We ran r²SCAN on HeCaSc₄Ru₆As₆ in R3m (no spin) and found that its density is 7.24 g cm⁻³, its cohesive energy per atom is 4.70 eV/atom and its electronic DOS g(EF) is 0.563 per eV per atom.

Measurements on CdTe (F-43m) find a density of 5.86 g/cm³ (cubic) and a cohesive energy of 2.08 eV per atom (zincblende). We ran r²SCAN+rVV10 on zinc-blende CdTe in F-43m and found that its density is 5.75 g cm⁻³, its energy relative to competing phases is -287 meV per atom and its cohesive energy per atom is 2.43 eV/atom.

When ZnBeSe₂ in Pna2₁ is calculated with r²SCAN, the density is 4.88 g cm⁻³, the energy relative to competing phases is 13 meV per atom and the cohesive energy per atom is 3.46 eV/atom.

We ran r²SCAN on Zr2CS2 in P-3m1 and found that its density is 4.48 g cm⁻³, its cohesive energy per atom is 6.36 eV/atom and its electronic DOS g(EF) is 0.158 per eV per atom.

When NbFeSi₂ in Pbam is calculated with r²SCAN, the density is 6.49 g cm⁻³, the energy relative to competing phases is 31 meV per atom, the cohesive energy per atom is 5.59 eV/atom and the electronic DOS g(EF) is 0.50 per eV per atom.

We ran r²SCAN on In₂MoO₆ in P321 and found that its density is 6.37 g cm⁻³, its energy relative to competing phases is 53 meV per atom and its cohesive energy per atom is 4.97 eV/atom.

When Sc₃Pt₇Si₄ in C2/m is calculated with r²SCAN, the density is 12.04 g cm⁻³, the energy relative to competing phases is 26 meV per atom, the cohesive energy per atom is 6.15 eV/atom and the electronic DOS g(EF) is 0.40 per eV per atom.

We ran r²SCAN on Ta₂NbVC₄ in Pmmn and found that its density is 10.79 g cm⁻³, its energy relative to competing phases is 60 meV per atom, its cohesive energy per atom is 7.79 eV/atom and its electronic DOS g(EF) is 0.20 per eV per atom.

When Th₂CH₂ in P-3m1 is calculated with PBEsol, the density is 10.30 g cm⁻³, the energy relative to competing phases is -82 meV per atom and the electronic DOS g(EF) is 0.23 per eV per atom.

When MnFe₄Hg in P4/nmm is calculated with r²SCAN, the density is 9.53 g cm⁻³, the energy relative to competing phases is 65 meV per atom, the cohesive energy per atom is 3.66 eV/atom and the electronic DOS g(EF) is 0.60 per eV per atom.

When RbWO₃ in Pm-3m is calculated with r²SCAN+rVV10, the density is 8.50 g cm⁻³, the energy relative to competing phases is 44 meV per atom, the cohesive energy per atom is 5.85 eV/atom and the electronic DOS g(EF) is 0.20 per eV per atom.

When Al2Mo3O12 in Pbcn is calculated with r²SCAN, the density is 3.42 g cm⁻³, the energy relative to competing phases is -27 meV per atom and the cohesive energy per atom is 5.87 eV/atom.